Computed values

formula & case & theory & remark & initial-state C 1s binding-energy shift caused by the defect (one atom 3.0 Å from the defect's centre) [eV] & initial-state Si 2p binding-energy shift caused by the defect (one atom 3.1 Å from the defect's centre) [eV] & initial-state O 1s binding-energy shift caused by the defect (one atom 3.2 Å from the defect's centre) [eV] & initial-state C 1s binding-energy shift caused by the defect (one atom 3.3 Å from the defect's centre) [eV] & initial-state Si 2p binding-energy shift caused by the defect (one atom 3.5 Å from the defect's centre, the lower in value of 2 sorts there) [eV] & initial-state Si 2p binding-energy shift caused by the defect (one atom 3.5 Å from the defect's centre, the higher in value of 2 sorts there) [eV] \\
\hline
SiO$_2$ on 4H-SiC(0001) and (000-1) & O vacancy (charge +2; 1.7 Å into the amorphous SiO2 from the interface at the C face (000-1) of 4H-SiC; nearest its centre are O at 2.0 Å, Si at 2.0 Å and O at 2.4 Å) in a stack & PBEsol on HSE06 geometries & atoms' shifts narrowly missed their lab check; one small model of the interface & 1.12 & 1.24 & 0.79 & 1.16 & 1.07 & 1.32 \\